DFT results

rhombohedral Pt3Sr (R-3m), point defect V_Pt^× (site 1 of 3), simulation box of 36 atoms | PBEsol | average DOS within approximately ±0.4 eV of the Fermi level: 0.602 states/eV per atom
Pt2Cu2Al (R-3m), neutral Cu-on-Al antisite, 35-atom cell | LDA | average DOS within approximately ±0.4 eV of the Fermi level: 0.571 states/eV per atom
tetragonal W5Ta4 (I4/mmm) | vdW-DF3-opt2 | average DOS within approximately ±0.4 eV of the Fermi level: 0.656 states/eV per atom
orthorhombic Pd2B (Pnnm), point defect Ni_Pd, doped with 12.5% nickel | HSE06 | average DOS within approximately ±0.4 eV of the Fermi level: 0.214 states/eV per atom
CsCl-type AlIr, point defect Pb_Al, doped with 6.25% lead | rev-vdW-DF2 | average DOS within approximately ±0.4 eV of the Fermi level: 0.524 states/eV per atom
hexagonal GaRhMg2 (P63/mmc) | HSE06 | average DOS within approximately ±0.4 eV of the Fermi level: 0.449 states/eV per atom
WTi2C2Si (P63/mmc), Sb substituting for Si, 1 in 8 | HSE06 | average DOS within approximately ±0.4 eV of the Fermi level: 0.344 states/eV per atom
Ta2NbB6 (P-31m), Zr substituting for Ta, 1 in 6 | BEEF-vdW | average DOS within approximately ±0.4 eV of the Fermi level: 0.317 states/eV per atom
tetragonal Rh3Ti5 (P4/mmm) | r2SCAN+SOC | average DOS within approximately ±0.4 eV of the Fermi level: 0.759 states/eV per atom
monoclinic Nb2PdS4Se2 (C2/m), point defect Au_Pd, site fraction 1/5 | HSE06+D3(BJ) | average DOS within approximately ±0.4 eV of the Fermi level: 0.134 states/eV per atom
hexagonal SnCu3 (P63/mmc), point defect Mn_Cu, site fraction 1/18 | r2SCAN+rVV10 | average DOS within approximately ±0.4 eV of the Fermi level: 0.281 states/eV per atom | spin polarization P close to the Fermi level: -3.89 % | total spin moment per cell: 3.948 Bohr magnetons | maximum spin magnetic moment on a single atom: 3.917 Bohr magnetons
Mg2NiAg (Fm-3m), neutral Ag vacancy, 32-atom cell | r2SCAN | average DOS within approximately ±0.4 eV of the Fermi level: 0.413 states/eV per atom
orthorhombic FeSn2 (iron distannide) (Fmmm), point defect Y_Sn (site 1 of 2), site fraction 1/24 | r2SCAN | average DOS within approximately ±0.4 eV of the Fermi level: 0.459 states/eV per atom | spin polarization P close to the Fermi level: 0.00 % | total spin moment per cell: 0.754 Bohr magnetons | maximum spin magnetic moment on a single atom: 2.599 Bohr magnetons
triclinic HfTe3 (hafnium tritelluride) (P-1) | HSE12s | average DOS within approximately ±0.4 eV of the Fermi level: 0.255 states/eV per atom
ZnGeH6 (R-3), Sb substituting for Zn, 1 in 4 | MS-B86bl | average DOS within approximately ±0.4 eV of the Fermi level: 0.102 states/eV per atom
tetragonal PtCo3Fe3Mn (P4mm), point defect Fe_Pt^×, simulation box of 32 atoms | PBEsol (remark: not the ground state) | average DOS within approximately ±0.4 eV of the Fermi level: 1.356 states/eV per atom | spin polarization P close to the Fermi level: -2.04 % | total spin moment per cell: 61.62 Bohr magnetons | maximum spin magnetic moment on a single atom: 2.747 Bohr magnetons